Within r²SCAN+rVV10, RuAg3Br6Cl2 [C2/m, #12] is found to have a Cl 3p orbital occupancy per atom of 5.5 and a mean energy of the filled chlorine 3p states measured from the Fermi level of -3.10 eV.

Within r²SCAN+rVV10, NbKI3Cl3 [R3m, #160] is found to have a K 3p orbital occupancy per atom of 6.0, a mean energy of the filled potassium 3p states measured from the valence band edge of -13.45 eV, a Nb 4d orbital occupancy per atom of 3.6, an I 5p orbital occupancy per atom of 5.2, a mean energy of the filled iodine 5p states measured from the valence band edge of -1.55 eV and a Cl 3p orbital occupancy per atom of 5.4.

LaN3O9 [P21/c, #14] was studied in r²SCAN+rVV10, where its O 2p orbital occupancy per atom equals 4.4 and its mean energy of the filled oxygen 2p states measured from the valence band edge equals -2.90 eV.

hexagonal GaYO3 [P63cm, #185] was studied in r²SCAN shifted to the HSE06 gap, where its n(E ⊥ c) at 589 nm equals 1.94 and its nc(589 nm) equals 1.93.

Within r2SCAN, Zn2Ni7Ca3 [R-3m, #166] is found to have a density of electronic states at εF of 0.72 per eV per atom.

AgAuF2 [R-3m] was studied in r2SCAN, where its ρ equals 9.27 g/cm3.

AuSrBa [C2/m, #12] was studied in r²SCAN+rVV10, where its shortest Sr–Au bond length equals 3.12 angstrom and its shortest Ba–Au bond length equals 3.23 angstrom.

Y6MnS8 [Fm-3m] was studied in r2SCAN, where its shear modulus equals 51.8 GPa, its elastic modulus equals 130 GPa, its Poisson's ratio ν equals 0.25, its ρ equals 4.24 g/cm3, its bulk modulus equals 87.2 GPa and its elastic anisotropy (universal index) equals 1.2.

CuLaPCl [R-3m, #166] was studied in r²SCAN+rVV10 shifted to the HSE06 gap, where its calculated offset of the absorption onset above the band gap equals 0.38 eV, its direct absorption onset at α = 10 μm⁻¹ equals 2.18 eV, its absorption coefficient at 589 nm from direct transitions equals 8.3 per μm and its ideal PCE at 0.5 μm absorber thickness (direct transitions only) equals 19.8 %.

KAgCrO4 [P21/m] was studied in r2SCAN, where its O 2p orbital occupancy per atom equals 4.8 and its mean energy of the filled oxygen 2p states measured from the valence band edge equals -2.89 eV.

CoNb2Si2 [Immm, #71] was studied in r2SCAN, where its mean imaginary part of the interband dielectric function from 800 to 2500 nm equals 31.

Within r2SCAN, TiBiSe2 [C2/c, #15] is found to have an E_form of -0.90 eV atom⁻¹.

FeBa3SbO7 [I4mm, #107] was studied in r²SCAN+U, where its Fe-projected spin moment magnitude from a calculation with spin-orbit coupling equals 3.84 Bohr magnetons.

Within r²SCAN+rVV10, Mn2Tl3Se4 [C2/c, #15] is found to have a Tl 6s partial density of states at the Fermi level per eV per Tl atom of 0.061, a Tl 6p partial density of states at the Fermi level per eV per Tl atom of 0.036, a Mn 3d partial density of states at the Fermi level per eV per Mn atom of 0.24 and a Se 4p partial density of states at the Fermi level per eV per Se atom of 0.33.

GaAuTe2 [Pna21, #33] was studied in r²SCAN+rVV10, where its average QTAIM charge of Au equals -0.24 e, its average QTAIM charge of Ga equals 0.68 e and its average QTAIM charge of Te equals -0.22 e.

Within r2SCAN, V3Rh5 [Amm2] is found to have a maximum integrated spin magnetization within an atomic sphere of 1.34 Bohr magnetons.